Simulation summary

the V-Fe compound VFe3 in Fm-3m was studied in r²SCAN, where its G equals 89 GPa and its elastic modulus (E) equals 224 GPa.